Calculated properties

At the rev-vdW-DF2 level, the elementary step CoCl2* + SiH3* → CoCl* + SiH3Cl* on Co/Si-terminated CoSi2(110) (remark: further bonds break past the saddle) shows a transition-state Co–Cl bond length for the bond being broken of 4.35 Å, a dTS(Cl-Si), forming bond of 2.62 Å, an imaginary frequency of the transition state (magnitude, rigid slab) of 22 1/cm, a Q_ads^TS (Bader, net) of -1.00 e and a zero-point vibrational energy correction to the forward reaction barrier of -0.03 eV.